We ran r²SCAN on the complex formed by F at the O position and In at the Hf position in monoclinic HfO₂ (space group P2₁/c) (ground-state configuration in each charge state) (remark: not checked against measurements) and found that its relaxation volume ΔV_rel of the 0 charge state is 3.1 Å^3, its formation energy sensitivity to equibiaxial tensile strain in the (001) plane for the defect with charge 0, ∂E_form/∂ε is -51 meV/% and its strain derivative of the defect formation energy under uniaxial tension along [100], charge state 0 is -23 meV/%. When a surface Ni atom (bonded to H and 4 Si, and to Si of the adsorbate; 0.1 Å above the adsorbate-free surface's top heavy atom) beside intact adsorbed SiH2(NHtBu)2 on bare Pnma-NiSi(010) (shortest cell edge along b) (coverage = 0.44/nm2) is calculated with PBEsol ΔSCF on r2SCAN+rVV10 geometries (remark: its lab check passed, but had no case like this; the thin slab distorts; the surface is metastable, as it has a lower form), the EB(Ni 2p3/2) − EB(substrate Ni 2p3/2) is -0.21 eV. When the gas-phase dissociation SbCl2(NEt2) → SbCl(NEt2) + Cl is calculated with B2GP-PLYP-D3(BJ)//ωB97X-D3(BJ) (remark: not checked against measurements), the ΔE_diss(0 K) is 3.46 eV. We ran r²SCAN on the complex formed by a C-on-Si antisite defect and a Si-on-C antisite defect in 4H-SiC (4H polytype, charge +1, Cs symmetry, atom: the defect's Si, with 1 C and 3 Si as neighbours) and found that its on-site IFC along the stiffest principal axis (rest of the lattice fixed) is 28.9 eV/Å², its on-site IFC (intermediate axis, other atoms fixed) is 22.3 eV/Å² and its lowest eigenvalue of the single-atom Hessian (all other atoms frozen) is 14.1 eV/Å². When vacancy-compensated La-doped Pca2₁ HfO₂, La on 12.5% of cation sites and vacancies on 3.12% of O sites ((111) film biaxially strained by 0%, one Hf₂₈La₄O₆₂ SQS, P reversal in 32 f.u., lowest path found, path unconstrained) is calculated with HSE06 on r2SCAN+rVV10 geometries (remark: not checked against measurements), the switching barrier Eb is 95.3 meV per formula unit. We ran r2SCAN+rVV10 on the reaction O-H* + SiH3(NiPr2) → O-SiH3* + HNiPr2 (first ligand exchange) on hydroxylated bixbyite In₂O₃(111) surface with a bridging OH density of 3.4 nm⁻² (1.78 nm² supercell) and found that its ZPE(adsorbed state before reaction) − ZPE(separated reactants) is 0.04 eV and its zero-point energy correction to the reaction energy from the separated reactants to the separated products is 0.05 eV. We ran HSE06-D3(BJ)//r2SCAN+rVV10 on the reaction O-Cu(acac)* + N2H4 → O-Cu(NHNH2)* + Hacac (co-reactant's ligand exchange; following O-H* + Cu(acac)2 → O-Cu(acac)* + Hacac; the grafted Cu is bonded to one O of the surface) on α-cristobalite SiO₂(101) with 4.9 Q3 silanols (single Si-OH) per nm² (1.63 nm² supercell) (remark: r2SCAN+rVV10 missed its lab check on barriers) and found that its activation barrier relative to the adsorbed state is 1.74 eV, its transition state energy with respect to the isolated reactants is 0.40 eV, its activation energy of the reverse reaction starting from the adsorbed products is 0.04 eV and its overall activation energy, largest rise from any state to a later one, with desorption included is 1.85 eV. We ran ωB97X-D3(BJ) on the bimolecular gas-phase addition step N₂H₄ + RuOF₄ → Ru(NH₂NH)(OH)F₄ (remark: spin-contaminated) and found that its S(products) − S(reactants) at 298 K and 1 bar is -138.7 J/(mol K) and its ΣZPE(products) − ΣZPE(reactants) is -1.0 kJ/mol. When Be on Ru's site in RuSi (space group Pm-3m) (rich limits set by the pure elements or spontaneous vacancies, ignoring other compounds) is calculated with RPBE on r2SCAN geometries (remark: not checked against measurements), the heat of solution of bulk beryllium at the Ru-rich limit is 1.96 eV and the heat of solution of bulk beryllium at the Si-rich limit is 1.49 eV. We ran PBE0-D3(BJ)/SMD//B3LYP-D4 on the Si(OH)₂F-GeH₃ + H₂O₂ reaction in water (Si–Ge bond oxidation, cluster model of SiGe) (3 extra explicit H2O, [etchant] = 1 M, multistep oxidation pathway) (remark: this method missed its lab check; ωB97M-V's barriers for Ge and SiGe are far above those from measured etch rates) and found that its ΔG‡(25 °C, largest rise from reactants or any earlier minimum) is 68.8 kJ/mol and its log10 of the pseudo-first-order Eyring rate constant per bond in s⁻¹ at 25 °C and 1 mol/L etchant is 0.7. When an O atom (in C2H3O2; bonded to C; accepting 2 H bonds from O) of the adsorbed product of the step OH* + AcOH → OAc* + H2O on hydroxylated (001) face of anatase-phase TiO₂ bearing 4.7 terminal OH groups per square nanometer (coverage = 0.78/nm2) is calculated with r2SCAN on r2SCAN+rVV10 geometries (remark: the real surface's full reconstruction is left out; the product may have lower forms), the ground-state Bader charge of O is -1.21 e, the Bader atomic charge q(O) in the core-hole final state, hole charge counted is -0.70 e and the number of electrons gained by the adsorbate on core-hole formation from Bader analysis, which overestimates the charge transfer is 0.25. We ran RPBE//rev-vdW-DF2 on CH₃CH₂O* on Mo(110) at an EtCp precoverage of 2.3 nm⁻² (supercell area of 1.75 nm²) (remark: the same calculation in rev-vdW-DF2 missed its lab check on clean surfaces; the clean surface's cell may differ in width) and found that its coverage-induced change in adsorption energy from the clean surface (positive if weaker) is 0.59 eV. When thermal ALD cycle WCl₅/purge/CH₃CH₂I/purge/H₂/purge for W growth on W(110) (doses: 10 Pa for 2 s then 100 Pa for 10 s then 100 Pa for 10 s, with 5 s purges) is calculated with a mean-field microkinetic model on RPBE//rev-vdW-DF2 (worse than guessing on published processes) (remark: this model missed its lab check; depends on steps whose barriers are unknown; no growth of W; that may be false, as this functional puts deposition too far uphill), the net W growth per cycle at 100 °C is 0.00 atoms/nm², the net W growth per cycle at 200 °C is 0.00 atoms/nm² and the net W growth per cycle at 300 °C is 0.037 atoms/nm². When the germanium interstitial (Ge_i) in the vicinity of the interface between HfO₂/SiO₂ and Si₀.₇₅Ge₀.₂₅(001) coherently strained to silicon (0.3 Å into the Si0.75Ge0.25 from interface 4, the lower (001) face of Si0.75Ge0.25 against SiO2, bonded to 3 Ge + 2 Si at charge +2, bonded to 1 Ge + 1 H + 1 Si at charge -1) is calculated with TASK (remark: one site in one model; one charge is only metastable; the defect moves or rebonds away from this site; the same calculation in HSE06 missed its lab check), the (+2/0) charge transition level above the VBM of Si₀.₇₅Ge₀.₂₅ is -0.59 eV, the (+1/0) charge transition level above the VBM of Si₀.₇₅Ge₀.₂₅ is -0.90 eV and the (0/-1) charge transition level above the VBM of Si₀.₇₅Ge₀.₂₅ is 1.48 eV. When one impact of a neutral 75 eV Ar atom on clean Ru(0001) (normal incidence, aimed 0.1 Å from the topmost Ru atom, impact parameters 0.10 Å to top-layer Ru and 1.48 Å to Ru lying 2.0 Å below the top, slab temperature 0 K, at maximum force on the projectile) is calculated with RPBE on r2SCAN geometries (remark: not checked against measurements; one trajectory, not a mean), the potential energy change ΔE_pot from the resting slab and far-off projectile is 56.18 eV. When interstitial Li in Zr (space group P63/mmc) is calculated with optB86b-vdW on r2SCAN geometries (remark: not checked against measurements), the heat of solution of Li from bulk lithium is 2.44 eV. When the reaction Si-O + HBr → Si-Br + H-O of one molecule with one Si-O bond in amorphous SiO2 with one OH group to six Si (modelled as Si36O75H6) (at one 1.61 Å bond picked for a low product, with the attacked Si bonded to 4 O, and the leaving O to 2 Si at an angle of 141° to the bond, at the transition state) is calculated with r2SCAN+rVV10 (remark: the glass is a bond-switching model), the Bader charge on Si at the site of attack is 3.19 e, the atoms-in-molecules (AIM) net charge of the leaving oxygen is -1.57 e, the AIM charge on the bromine atom from the reactant molecule is -0.64 e and the q_Bader(transferred H) is 0.64 e. When the gas-phase dissociation MnCp(CO)2(OH2)⁻ (in loosely held pieces) → MnCp(CO)2⁻ + H2O is calculated with ωB97M-V//ωB97X-D3(BJ) (remark: not checked against measurements; the double hybrid and the other functionals disagree), the ΔE_diss(0 K) is 0.41 eV. When substitutional Li in C (space group Fd3̄m) (S = 1/2 center, net charge -2, symmetry ~C3v) is calculated with PBEsol on HSE06 geometries, the integrated spin density summed over all C sites is 0.91 electrons and the integrated spin density summed over all Li sites is 0.09 electrons. We ran r2SCAN+rVV10 on the etch step HCl(g) → Cl (on 1 In) + H (on 1 As) (HCl splitting its H-Cl bond, starting over In and As) on bare (110)-oriented InAs substrate (cell area 1.57 nm²) (remark: its k-points omit Γ, so the gap may be too wide) and found that its E_HOMO − E_vac of the slab before reaction is -5.40 eV and its lowest unoccupied level of the slab relative to the vacuum level before reaction is -3.72 eV. When fluorine transfer from adsorbed Al(CH₃CH(CH₂)CH₃)F to the Al/Ru-terminated RuAl(110) surface leaving adsorbed Al(CH₃CH(CH₂)CH₃) is calculated with RPBE//rev-vdW-DF2 (remark: this method puts whole depositions too far uphill), the energy of reaction with all species adsorbed separately is 0.39 eV. When an O atom (neighbours Zn at 1.97 Å (which has 4 O), Zn at 2.00 Å (3 O), Zn at 2.06 Å (4 O), Zn at 2.16 Å (4 O); 1.76 Å from the defect) at an O vacancy holding one H (charge -1; as H on metal; the missing O was bonded to 1 Ga and 3 Zn; nearest metals Ga at 1.7 Å, Zn at 1.8 Å, Zn at 2.3 Å, Zn at 2.6 Å and Zn at 3.1 Å) in amorphous Ga-Zn-O with Ga:Zn = 1:5 is calculated with r²SCAN (remark: not checked against measurements; a learned potential made the glass; it may ionize in a larger cell; metals trap two of the electrons, and in HSE06 such forms are almost never as stable as charge +1; without the cell's charged background, about 0.2 eV higher per unit of positive charge; with the core hole its sign may differ), the initial-state O 1s core-level binding energy shift relative to the O average in the defect-free film is -0.54 eV and the initial-state O 1s core-level shift (CLS) from the same atom's binding energy in the pristine structure is -0.73 eV. When perovskite BaTiO3 with 1 Bi for Ba and 1 Sc for Ti in 8 formula units (one quasi-random cell, stress-free, space group R3m, pseudocubic axes a ≤ b ≤ c) is calculated with PBEsol on r2SCAN+rVV10 geometries (remark: not checked against measurements), the a-axis Born effective charge averaged over the Ti atoms is 5.87 e, the average Z*bb(Ti) is 5.87 e, the mean Ti Born charge Z* parallel to the c axis is 5.87 e, the a-axis Born effective charge averaged over the Sc atoms is 4.69 e, the average Z*bb(Sc) is 4.69 e and the mean Sc Born charge Z* parallel to the c axis is 4.69 e. When the reaction Co(iPr-amd)2(g) + 3/2 chd(g) → Co(s) + 21/2 C2H4(g) + 4 HCN(g) (chd: 1,3-cyclohexadiene, iPr-amd: N,N'-diisopropylacetamidinate) is calculated with optB88-vdW//rev-vdW-DF2 (remark: this method missed its lab check, putting depositions too far uphill), the reaction energy without zero-point or thermal corrections is 12.06 eV, the reaction Gibbs energy at 200 °C with all gaseous species at partial pressures of 1 bar is 1.34 eV, the reaction Gibbs energy at 300 °C with all gaseous species at partial pressures of 1 bar is -0.65 eV and the reaction Gibbs energy at 400 °C with all gaseous species at partial pressures of 1 bar is -2.61 eV.